According to DFT-PBEsol, NaInSe2 (R-3m) (-3.6% biaxial strain in the (0001) plane) has a B0 of 53 GPa.